DFT results

* Si₂=N• dangling bond with added H near the polar-face Si3N4/Al0.25Ga0.75N interface, a-Si3N4, 5.3 Å from interface 1 on metal-polar Al0.25Ga0.75N(0001): DFT (r2SCAN) (remark: one site in one model; a lower structure may be missing; the defect moves or rebonds away from this site; not checked against measurements) binding energy (positive if bound) relative to interstitial H 5.7 Å into the amorphous Si3N4 (Fermi level at the CBM of Al0.25Ga0.75N) 0.06 eV